Computed values

trigonal NbPtS4 in P-3m1, Sb_S center (next to 3 Nb), 1 in every 16 substituted; GFN1-xTB (tight binding) (remark: doubtful: it relaxed to a cell whose proportions differ from the given one's by over 8%); N(E) within ~0.4 eV of E_F: 0.672 states/eV per atom
monoclinic Y5TiN6 in C2/m; HSE; calculated E_g: 0.00 eV
orthorhombic Zr2CuSi4(001) surface in Cmcm, film thickness 7.3 Å; HSE; vacuum work function: 4.31 eV
monoclinic Ti5TaN6 in C2/m, neutral Vac_Ti center (site 2 of 3), 36 atoms per supercell; r²SCAN; average outward movement of the atoms coordinating the defect site: 0.054 angstrom; maximum change in position of a host atom: 0.124 angstrom
monoclinic TiSi4C5 in Cm, neutral C_Si center (site 4 of 4), 30-atom supercell, referenced to the pure elements; GGA-PBEsol; energy of formation: 3.75 eV
tetragonal HfPdCu in P4/nmm, Ag_Pd center, 1 in every 8 substituted; GGA-PBEsol; substitution energy E_sub: 1.22 eV
Sr6Zn5Al in Cmmm, (010) surface, 16.2 Å film; GGA-PBEsol; N(E) within ~0.2 eV of E_F: 0.805 states/eV per atom
monoclinic Zn5SSe2Te2 in Cm; r²SCAN; electron effective mass: 0.13 m0
cubic GaAlGe(110) surface in F-43m, film thickness 8.8 Å; r²SCAN; average distance from each atom to its closest neighbor: 2.679 angstrom; distance between the top and bottom atomic planes of the slab: 7.079 angstrom; minimum distance between any two atoms: 2.642 angstrom
HfSnSSe3, neutral Vac_Se center (site 3 of 3) in a sheet, 24-atom supercell, referenced to the pure elements; HSE; energy of formation: 1.08 eV
TaW3Mo4 in Immm, (010) surface, 11.2 Å film; GGA-PBEsol; surface energy γ: 3.27 J m-2
rutile GeO2 in P42/mnm, Li substituting for Ge, 1 in 8; DFT-LDA (remark: doubtful: it includes the strain energy of another functional's geometry); substitution energy E_sub: 6.27 eV